Compound & Space group & Method & Result \\
\hline
trigonal Ta₂BS₂ & P3̄m1 & r²SCAN+rVV10 & V/N 16.5 Å³/atom \\
monoclinic Cs₃CoFeO₅ & P2₁/m & r²SCAN+U & V/N 22.1 Å³/atom \\
cubic CsPdAuCl₆ & F4̄3m & r²SCAN+rVV10 & V/N 26.7 Å³/atom \\
tetragonal KInTe₂ & I4/mcm & r²SCAN+rVV10 & D_calc 5.01 g/cm3; decomposition energy (negative if stable) -98 meV/atom; energy of cohesion 3.03 eV atom⁻¹ \\
TlCl & P213 & r²SCAN+rVV10 & magnetic moment 0.00 Bohr magnetons per atom \\
monoclinic Ca₅Lu₄O₁₁ & C2/m & r2SCAN & D_calc 6.59 g/cm3; decomposition energy (negative if stable) 40 meV/atom; energy of cohesion 6.45 eV atom⁻¹ \\
tetragonal Sc₂NiSi₆ & I4/mmm & r2SCAN & V/N 15.7 Å³/atom \\
trigonal BeTiN₂ & P3m1 & r2SCAN & magnetic moment 0.00 Bohr magnetons per atom \\
orthorhombic LaTiF₇ & Pmmn & r²SCAN+rVV10 & shear modulus 28 GPa; Young's modulus of elasticity 69 GPa \\
Cu3Te4Cl3 & C2221 & r²SCAN+rVV10 & shear modulus 9 GPa; Young's modulus of elasticity 22 GPa \\
monoclinic CsBaAuGe₄ & P2₁/m & r²SCAN+rVV10 & E_form -0.40 eV atom⁻¹ \\
monoclinic Na₃LiRu₂O₆ & C2/m & r²SCAN+rVV10 & site magnetic moment (max.) 1.18 μB \\